Calculated properties

Formula; Space group; Theory; Remark; Formation energy [eV per atom]; expt.
WC; P6_3mc; DFT (PBE); -; 0.4; WC (simple hexagonal metal sublattice, P-6m2): formation enthalpy = -41 kJ/mol (298 K)
TaW2SnSe3S5; P3m1; PBE+D3(BJ); -; -0.6; -
TiNiAl; P3m1; MACE-MPA-0 (machine-learned potential); -; -0.2; -
Fe3AlSi; Pm-3m; DFT-LDA; doubtful: it includes the strain energy of another functional's geometry; 0.5; -